DFT results

CaCoRh<sub>2</sub>O<sub>5</sub> [Cmcm, #63] was studied in r²SCAN+U, where its bulk modulus B equals 180 GPa.
Lu<sub>2</sub>ZrO<sub>5</sub> [Cmc2<sub>1</sub>, #36] (gap: HSE06, wavelength: 589, thickness: 500) was studied in r²SCAN with independent particles and HSE06's gap, where absorption reaches 1 per μm, where its E(α = 1 μm⁻¹) equals 6.33 eV.